Computed values

At the SevenNet-0 (machine-learned potential) level, TiTaNbAl9 (space group Fmm2) shows an enthalpy of formation of -0.4 eV per atom. At the r²SCAN level, InGa3AlSbAs4 (space group Cm) shows an enthalpy of formation of -0.4 eV per atom. At the AM05 level, Hf8O13 (space group R-3) (remark: doubtful: it includes the strain energy of another functional's geometry) shows an enthalpy of formation of -3.1 eV per atom. According to GGA-PBEsol, Cs2PbSnCl6 (space group P4/m) has an enthalpy of formation of -1.5 eV per atom. According to SevenNet-0 (machine-learned potential), In5P3Bi2 (space group I-4m2) (remark: doubtful: it relaxed to a cell whose proportions differ from the given one's by over 8%) has an enthalpy of formation of -0.1 eV per atom. According to MACE-MPA-0 (machine-learned potential), Y4InN5 (space group R-3m) has an enthalpy of formation of -1.3 eV per atom. According to PBE+D3(BJ), LiAgGeS3 (space group P2_1) has an enthalpy of formation of -0.6 eV per atom. According to GGA-PBE, Nd2Ni3Ge2 (space group Pmma) has an enthalpy of formation of -0.6 eV per atom.